Task: estimate the DFT-r2SCAN result for Mo3Si (Pm-3n) (Cr3Si-type structure, in shear on (001) along [110], other stresses relaxed).
Answer: strain normal to the plane (at 21% shear strain) 1.7 %, strain normal to the plane (at 24.5% shear strain) 2.3 %, strain normal to the plane (at 28% shear strain) 3.1 %, strain normal to the plane (at 31.5% shear strain) 3.9 % and strain normal to the plane (at 35% shear strain) 5.3 %

Q: What does DFT-r2SCAN give for cadmium(II) selenide (F-43m) (sheared along [11-2] on (111), cell otherwise free to relax)?
A: The strain normal to the plane (at 1.4% shear strain) is 0.0 %, the strain normal to the plane (at 3.5% shear strain) is 0.0 %, the strain normal to the plane (at 7% shear strain) is -0.1 %, the strain normal to the plane (at 10.5% shear strain) is -0.1 %, the strain normal to the plane (at 14% shear strain) is -0.3 % and the strain normal to the plane (at 17.5% shear strain) is -0.6 %.

Q: What does DFT-r2SCAN give for titanium trialuminide (I4/mmm) (D0₂₂, (001)[010] shear, other stress components relaxed)?
A: The strain normal to the plane (at 21% shear strain) is 3.4 %, the strain normal to the plane (at 22.8% shear strain) is 3.7 %, the strain normal to the plane (at 23.6% shear strain) is 3.9 % and the strain normal to the plane (at 24.1% shear strain) is 3.9 %.

Task: estimate the DFT-PBEsol result for Fe (Im-3m) (in shear on (123) along [-1-11], other stresses relaxed).
Answer: strain normal to the plane (at 18.7% shear strain) 3.3 %, strain normal to the plane (at 21% shear strain) 3.6 % and strain normal to the plane (at 24.5% shear strain) 4.1 %

Task: estimate the DFT-r2SCAN result for ordered B-for-Ge substitution (1 per 16 Ge sites) in germanium (Fd-3m) (F-43m Ge15B cell, zero net charge, (111)[11-2] shear deformation with all other strains free to relax).
Answer: strain normal to the plane (at 21% shear strain) 0.2 %, strain normal to the plane (at 24.5% shear strain) 0.2 %, strain normal to the plane (at 26% shear strain) 0.2 %, strain normal to the plane (at 28% shear strain) 0.2 %, strain normal to the plane (at 31.5% shear strain) 0.0 % and strain normal to the plane (at 35% shear strain) 0.1 %

Q: What does DFT-r2SCAN give for ordered Mn-for-Ga substitution (1 per 8 Ga sites) in gallium monoarsenide (F-43m) (F-43m Ga7MnAs8 cell, zero net charge, (111)[11-2] shear deformation with all other strains free to relax)?
A: The strain normal to the plane (at 21% shear strain) is -0.3 %, the strain normal to the plane (at 24.5% shear strain) is -0.4 %, the strain normal to the plane (at 28% shear strain) is -0.6 %, the strain normal to the plane (at 31.5% shear strain) is -0.8 %, the strain normal to the plane (at 33.3% shear strain) is -0.9 % and the strain normal to the plane (at 35% shear strain) is -1.0 %.

Task: estimate the DFT-r2SCAN result for rhodium aluminide (Pm-3m) (sheared along [001] on (110), cell otherwise free to relax) (remark: past the first instability in r2SCAN).
Answer: strain normal to the plane (at 21% shear strain) 4.9 %, strain normal to the plane (at 24.5% shear strain) 6.1 %, strain normal to the plane (at 28% shear strain) 7.4 %, strain normal to the plane (at 31.5% shear strain) 8.7 % and strain normal to the plane (at 35% shear strain) 10.0 %

Task: estimate the DFT-r2SCAN result for titanium(IV) oxide (I41/amd) (anatase-type lattice, resolved shear along [010] on the (001) plane, with the other five stress components relaxed) (remark: past the first instability in r2SCAN).
Answer: strain normal to the plane (at 21% shear strain) 5.7 %, strain normal to the plane (at 24.5% shear strain) 7.0 %, strain normal to the plane (at 26.2% shear strain) 7.8 % and strain normal to the plane (at 28% shear strain) 8.8 %

Task: estimate the DFT-r2SCAN result for Ta (Im-3m) (in shear on (123) along [-1-11], other stresses relaxed) (remark: past the first instability in r2SCAN).
Answer: strain normal to the plane (at 17.5% shear strain) 0.8 %, strain normal to the plane (at 19.8% shear strain) 1.0 %, strain normal to the plane (at 21% shear strain) 1.2 %, strain normal to the plane (at 22.8% shear strain) 1.3 % and strain normal to the plane (at 24.5% shear strain) 1.5 %

Task: estimate the DFT-r2SCAN result for chromium disilicide (P6222) (C40 crystal, shear plane (11-21), shear direction [1-100], cell otherwise free to relax).
Answer: strain normal to the plane (at 1.4% shear strain) 0.0 %, strain normal to the plane (at 3.5% shear strain) 0.1 %, strain normal to the plane (at 7% shear strain) 0.6 %, strain normal to the plane (at 10.5% shear strain) 1.3 %, strain normal to the plane (at 14% shear strain) 2.2 % and strain normal to the plane (at 17.5% shear strain) 3.4 %

Task: estimate the DFT-r2SCAN result for Pd2Al3 (P-3m1) (D5₁₃ structure, (0001)[-12-10] shear, all other stress components relaxed) (remark: the indices depend on the axes' setting, which may be turned 180° about c from the usual one).
Answer: strain normal to the plane (at 18.4% shear strain) -1.4 %, strain normal to the plane (at 18.8% shear strain) -1.5 %, strain normal to the plane (at 19.2% shear strain) -1.9 % and strain normal to the plane (at 21% shear strain) -6.8 %

Q: What does DFT-r2SCAN give for columbium carbide (Fm-3m) (sheared along [1-10] on (110), cell otherwise free to relax)?
A: The strain normal to the plane (at 1.4% shear strain) is 0.0 %, the strain normal to the plane (at 3.5% shear strain) is 0.2 % and the strain normal to the plane (at 7% shear strain) is 0.7 %.

Task: estimate the DFT-r2SCAN result for titanium monoaluminide (P4/mmm) (L1₀ structure, shear on the (001) plane in the [100] direction, all other stress components relaxed) (remark: run without spin, though a magnetic state lies lower at the highest stress).
Answer: strain normal to the plane (at 1.4% shear strain) 0.0 %, strain normal to the plane (at 3.5% shear strain) 0.2 %, strain normal to the plane (at 7% shear strain) 0.8 %, strain normal to the plane (at 10.5% shear strain) 1.8 %, strain normal to the plane (at 14% shear strain) 3.2 % and strain normal to the plane (at 17.5% shear strain) 4.9 %

Q: What does DFT-r2SCAN give for an ordered alloy with Be on 1 of 8 In sites in InP (F-43m) (neutral In7BeP8 cell of symmetry F-43m, in shear on (111) along [11-2], other stresses relaxed)?
A: The strain normal to the plane (at 1.4% shear strain) is 0.0 %, the strain normal to the plane (at 3.5% shear strain) is -0.1 %, the strain normal to the plane (at 7% shear strain) is -0.1 %, the strain normal to the plane (at 10.5% shear strain) is -0.2 %, the strain normal to the plane (at 14% shear strain) is -0.3 % and the strain normal to the plane (at 17.5% shear strain) is -0.5 %.

Q: What does DFT-r2SCAN give for Sn (I41/amd) (white-tin-type structure, in shear on (010) along [100], other stresses relaxed)?
A: The strain normal to the plane (at 1.4% shear strain) is 0.0 %, the strain normal to the plane (at 3.5% shear strain) is 0.1 %, the strain normal to the plane (at 7% shear strain) is 0.5 %, the strain normal to the plane (at 10.5% shear strain) is 0.9 %, the strain normal to the plane (at 12.2% shear strain) is 1.2 % and the strain normal to the plane (at 14% shear strain) is 1.4 %.

Task: estimate the DFT-r2SCAN result for molybdenum hemicarbide (Pbcn) (ζ-Fe2N-type (a < c < b), shear on the (010) plane in the [100] direction, all other stress components relaxed).
Answer: strain normal to the plane (at 1.4% shear strain) 0.0 %, strain normal to the plane (at 3.5% shear strain) 0.0 %, strain normal to the plane (at 7% shear strain) 0.1 %, strain normal to the plane (at 10.5% shear strain) 0.2 % and strain normal to the plane (at 14% shear strain) 0.1 %